Simulation summary

r²SCAN predicts that gallium diffusion in bulk face-centered cubic aluminum (remark: this method missed its lab check) has a migration barrier of the Ga_Al–V_Al complex of 0.78 eV.